Calculated properties

[r2SCAN meta-GGA] Cu2HfS4Zn in P-42m (remark: doubtful): hole mass (harmonic mean over directions) = 1.260 m_e
[DFT-LDA] AuIO2Pb2 in R-3m: hole mass (harmonic mean over directions) = 0.895 m_e, shear modulus (Hill average) = 8.78 GPa, Young's modulus (Hill average) = 25.15 GPa, elastic constant C11 = 72.59 GPa, elastic constant C12 = 50.19 GPa
[r2SCAN meta-GGA] GaPd2SbTi2 in Ama2, at 10 GPa: hole mass (harmonic mean over directions) = 0.931 m_e
[DFT-LDA] Sr2SeI2 in P-3m1: hole mass (harmonic mean over directions) = 0.656 m_e, median energy of the optical transitions = 6.113 eV
[rVV10] C9H3F2NO2S in C2/c (remark: doubtful): hole mass (harmonic mean over directions) = 4.158 m_e
[PBEsol+SOC] MgLi2SnSe4 in I-4: hole mass (harmonic mean over directions) = 0.474 m_e
[GLLB-SC] tetragonal rutile O2Sn, -2.25% biaxial strain in the (100) plane: hole mass (harmonic mean over directions) = 1.760 m_e
[DFT (PBEsol)] HKO3Te in P-1: hole mass (harmonic mean over directions) = 2.841 m_e